DFT results

ice XI (H2O) by r2SCAN+rVV10 => ratio of bulk to shear moduli (K/G) 2.92, speed of longitudinal sound waves 4.65 km s⁻¹, shear wave velocity 2.26 km s⁻¹, average sound velocity 2.54 km s⁻¹, T_Debye 352 K, minimum phonon thermal conductivity 1.1 W/m-K [experiment: H2O (ice Ih, P63/mmc): Debye temperature = 218 K; H2O (ice, P63/mmc): longitudinal speed of sound = 3.83 km/s (257 K), transverse speed of sound = 1.99 km/s (273 K, isotropic solid)]
RbCl in Pm-3m by r2SCAN+rVV10 => ratio of bulk to shear moduli (K/G) 1.64, speed of longitudinal sound waves 3.52 km s⁻¹, shear wave velocity 2.04 km s⁻¹, average sound velocity 2.27 km s⁻¹, T_Debye 219 K, minimum phonon thermal conductivity 0.45 W/m-K [experiment: RbCl (Fm-3m): Debye temperature = 165 K (calorimetric, low-temperature limit); RbCl (rock salt, Fm-3m): longitudinal speed of sound = 3.074 km/s (298 K, Hill average of single-crystal elastic constants, ultrasonic pulse), transverse speed of sound = 1.643 km/s (295 K, Hill average from single-crystal stiffnesses, ultrasonic pulse)]